Computed values

PBEsol gives Al4MgO8Zn [F-43m] a static dielectric constant of 8.
PBE gives zinc metastannate (ZnSnO3) [R3c] ((0001)-plane biaxial strain: +3%) (remark: doubtful) a static dielectric constant of 22.
PBE predicts that Mg3CdZn2Se6 [P3m1] (+1.12% shear strain between [1-100] and [0001]) (remark: doubtful) has a static dielectric constant of 9.
PBEsol predicts that Mg3S3SeZn [Pmm2] ((001)-plane biaxial strain: -2%) has a static dielectric constant of 7.
As measured, AgCl (Fm-3m) has a static permittivity of 12.3 (at 2 MHz). PBEsol predicts that rock-salt AgCl [Fm-3m] (started as rocksalt) has a static dielectric constant of 12.
In experiments on unstrained ZnS (sphalerite, F-43m), the static permittivity is 8.3 (mineral). PBE gives wurtzite zinc(II) sulfide ((0001)-plane biaxial strain: -1%) a static dielectric constant of 9.
PBE predicts that otavite (cadmium carbonate) [R-3c] has a static dielectric constant of 10.
r2SCAN gives InN3Sc2 [P-3m1] (+1% axial strain in the [0001] direction) a static dielectric constant of 43.
As measured, unstrained Si3N4 (β, P63/m) has a static permittivity of 7.9 (ceramic, 298 K). PBEsol predicts that β-silicon nitride ((0001)-plane biaxial strain: +1.6%) has a static dielectric constant of 8.
PBEsol gives MgO2Zn [R-3m] ((0001)-plane biaxial strain: +1.2%) a static dielectric constant of 17.
Measurements on unstrained TiO2 (rutile, P42/mnm) find a static permittivity of 100 (298 K). r2SCAN predicts that rutile (titania) ((001)-plane biaxial strain: -1%) has a static dielectric constant of 287.
PBEsol gives HfGeO4 [P-421m] a static dielectric constant of 24.
PBE predicts that wurtzite SnC [P63mc] (-0.75% biaxial strain in the (0001) plane) (remark: doubtful) has a static dielectric constant of 14.
In the lab, unstrained GaP (zincblende, F-43m) shows a static permittivity of 11.1 (300 K). r2SCAN predicts that gallium(III) phosphide (GaP) [R-3m] ((11-20)-plane biaxial strain: +0.5%) has a static dielectric constant of 12.
PBE gives Al2AsP [Pm] a static dielectric constant of 11.
PBE gives BGaP2 [R3m] (remark: doubtful) a static dielectric constant of 12.
PBEsol predicts that caesium hexafluorosilicate (Cs2SiF6) [Fm-3m] has a static dielectric constant of 6.
PBEsol predicts that delafossite CuO2Y [R-3m] (+0.5% axial strain in the [0001] direction) has a static dielectric constant of 11.
PBE gives half-Heusler HfNiSi (P = 8 GPa) (remark: doubtful) a static dielectric constant of 24.
PBEsol predicts that stannite CuGaS4Zn2 (ε = +2% along [001], all other strain components zero) (remark: doubtful) has a static dielectric constant of 10.
Measurements on unstrained SrTiO3 (cubic, Pm-3m) find a static permittivity of 310. PBE gives SrTiO3 [R3m] (+1.5% biaxial strain in the (11-20) plane) (remark: doubtful: the cells may differ in a second way, such as a distortion that only some of them made, so their differences needn't come from the stated change) a static dielectric constant of 83.
PBEsol gives Al3InN4 [Cm] a static dielectric constant of 10.
Measurements on GaN (F-43m) find a static permittivity of 9.3 (zincblende). PBEsol predicts that zinc blende gallium(III) nitride has a static dielectric constant of 11.
PBEsol predicts that Mg2CdZn3O6 [Cm] (remark: doubtful) has a static dielectric constant of 9.
PBEsol predicts that InN2Sc [P3m1] (in the InAlN2 lattice) has a static dielectric constant of 11.
PBEsol predicts that InN5Sc4 [I4/m] has a static dielectric constant of 43.
PBE predicts that CdMg2O4Zn [P3m1] ((11-20) in-plane biaxial strain of +3.6%, no out-of-plane cell relaxation) (remark: doubtful) has a static dielectric constant of 10.
PBEsol predicts that α-lithium antimonide (P = 1.5 GPa) has a static dielectric constant of 12.
PBEsol predicts that InN3ScY [P3m1] has a static dielectric constant of 48.
In the lab, unstrained CsCl (Pm-3m) shows a static permittivity of 7.2 (infrared reflectivity oscillator fit). PBEsol gives rock salt cesium chloride ((001)-plane biaxial strain: +1%) a static dielectric constant of 6.
PBEsol predicts that AlN3Sc2 [I-4m2] has a static dielectric constant of 12.
PBEsol predicts that Ba2O6SnZr [P4/mmm] has a static dielectric constant of 34.